First-principles data

When a P atom (in Cl2P; bonded to 2 Cl, and to Si of the surface) of reacted PCl3 (split into Cl2P (on Si) and Cl (on Si)) on (2×1)-reconstructed Si(100) surface with one Si–OH and one Si–H per dimer, all Si–OH on the same side of the row (areal coverage of 0.85 per square nanometer) is calculated with r2SCAN ΔSCF on r2SCAN+rVV10 geometries (remark: its lab check passed, but had no case like this; the surface is metastable, as it has a lower form; other products may be lower; less sure, as electrons probably drifted into a level that the hole pulls down), the core-level P 2p3/2 binding energy (from the vacuum level of the adsorbate-free surface, calibrated to one measured line) is 136.02 eV.

We ran HSE06 ΔSCF on r2SCAN+rVV10 geometries on a surface P atom (bonded to 3 In, and to O of the adsorbate; 0.2 Å below the adsorbate-free surface's top heavy atom) beside reacted H2O2 (split into O (on P) and H2O (on In)) on bare InP(110) surface (areal coverage of 0.68 per square nanometer) (remark: its lab check passed, but had no case like this; other products may be lower) and found that its core-level P 2p3/2 binding energy (from the vacuum level of the adsorbate-free surface, calibrated to one measured line) is 134.80 eV and its core-level P 2p3/2 binding-energy shift (relative to the substrate's own line) is 1.46 eV.